First-principles data

formula  space group  system  functional  D(E) averaged from about 0.4 eV below to about 0.4 eV above E_F [states/eV per atom]
Nb5Al3  I4/mcm  -  OFR2  0.739
Ge2BiInTe5  P3m1  -  r2SCAN  0.276
Ba₂Zn₂SiSn  #187  -  GAM  0.415
NbW₃S₂Se₆  #44  gallium replacing tungsten (next to 6 Se), 1 in 6  r2SCAN  0.459